Computed values

[LAK on r2SCAN geometries] amorphous gallium zinc oxide with an atomic Ga:Zn ratio of 5:1, Ga atom (bonded to 4 O at 1.82 to 1.88 Å), defect-free, quenched sample 7 (remark: such values missed their lab check; a learned potential made the glass): nuclear quadrupole coupling constant C_Q of ⁷¹Ga = 14.7 MHz
[r2SCAN with semicore states] amorphous indium gallium zinc oxide with an atomic ratio of In:Ga:Zn = 2:3:1, Ga atom (bonded to 4 O at 1.81 to 1.87 Å) (the lower in coupling of 2 such), defect-free, quenched sample 4 (remark: such values missed their lab check; a learned potential made the glass): nuclear quadrupole coupling constant C_Q of ⁷¹Ga = -17.7 MHz
[DFT (r2SCAN)] amorphous gallium zinc oxide with an atomic Ga:Zn ratio of 2:1, Ga atom (bonded to 4 O; 3.73 Å from the defect) (the higher in coupling of 2 such) at an O vacancy holding one H (charge -1; as H on metal; the missing O was bonded to 3 Ga; nearest metals Ga at 1.6 Å, Ga at 1.7 Å, Ga at 2.2 Å, Zn at 3.3 Å and Ga at 3.5 Å) (remark: such values missed their lab check; a learned potential made the glass; metals trap two of the electrons): nuclear quadrupole coupling constant C_Q of ⁷¹Ga = 26.9 MHz, quadrupole asymmetry parameter η = 0.79
[DFT (r2SCAN)] amorphous In-Ga-Zn oxide (In:Ga:Zn = 1:4:1), Ga atom (bonded to 4 O; 3.59 Å from the defect) at an O vacancy holding two H (charge +2; as one H on metal and a hydroxyl; the missing O was bonded to 1 In, 1 Ga and 1 Zn; nearest metals Ga at 2.1 Å, Zn at 2.2 Å, In at 2.7 Å, Ga at 2.8 Å and Zn at 3.1 Å) (remark: such values missed their lab check; a learned potential made the glass): nuclear quadrupole coupling constant C_Q of ⁷¹Ga = 15.1 MHz, quadrupole asymmetry parameter η = 0.89